Crystal & System & Theory & Remark & C 2p share of the orbital emptied by vertical ionization [%] & H 1s share of the orbital emptied by vertical ionization [%] & Root-mean-square radius of the orbital emptied by vertical ionization [Å] \\
\hline
gaseous EtCp & name: ethylcyclopentadienyl radical & ωB97M-V//ωB97X-D3(BJ) & spin-contaminated & 94 & 5 & 1.8 \\